hexagonal Ti₃Co₃Si₂Ge in P6̄
functional: LDA (VWN)
remark: doubtful: it includes the strain energy of another functional's geometry
energy of mixing from TiCoGe and TiCoSi in the P-62m structure: -8.976 meV/atom